Simulation summary

Within r2SCAN+rVV10 with HSE06 band edges, P-3m1 PtTe2(0001) on R-3m NaInSe2(10-11) (remark: this method failed a lab check: a barrier's change between two metals on one substrate) is found to have an Ec − EF at the interface of 0.475 eV and an EF − Ev at the interface of 1.31 eV.
HfB12 (110) deposited on Y2Ti2O7 (110) was studied in r2SCAN+rVV10 with HSE06 band edges (remark: this method failed a lab check: a barrier's change between two metals on one substrate), where its Ec − EF at the interface equals 0.549 eV and its EF − Ev at the interface equals 3.95 eV.
Within r2SCAN+rVV10 with HSE06 band edges, NbB (010) deposited on Ba2ZrO4 (001), fit 2 (remark: this method failed a lab check: a barrier's change between two metals on one substrate) is found to have an Ec − EF at the interface of 0.401 eV and an EF − Ev at the interface of 4.21 eV.
Within r2SCAN+rVV10 with HSE06 band edges, Ta5Si3 (211) deposited on cubic C (100), fit 2 (remark: this method failed a lab check: a barrier's change between two metals on one substrate) is found to have an Ec − EF at the interface of 3.94 eV and an EF − Ev at the interface of 1.36 eV.
MgAu (110) deposited on Sb2S3 (100) was studied in r2SCAN+rVV10 with HSE06 band edges (remark: this method failed a lab check: a barrier's change between two metals on one substrate), where its Ec − EF at the interface equals 0.349 eV and its EF − Ev at the interface equals 1.44 eV.
Within r2SCAN+rVV10 with HSE06 band edges, Fm-3m ScS(100) on Fm-3m MgO(100) (remark: this method failed a lab check: a barrier's change between two metals on one substrate) is found to have an Ec − EF at the interface of 2.19 eV and an EF − Ev at the interface of 4.51 eV.
Ti3AlC2 (0001) deposited on cubic PbTiO3 (100) was studied in r2SCAN+rVV10 with HSE06 band edges (remark: this method failed a lab check: a barrier's change between two metals on one substrate), where its Ec − EF at the interface equals -0.0174 eV and its EF − Ev at the interface equals 2.72 eV.
Within r2SCAN+rVV10 with HSE06 band edges, monolayer MoSSe (S side down) on Ta(111) (remark: the sheet didn't stay whole; this method failed a lab check: a barrier's change between two contacts, against spectra) is found to have an Ec − EF at the interface of 0.882 eV and an EF − Ev at the interface of 1.06 eV.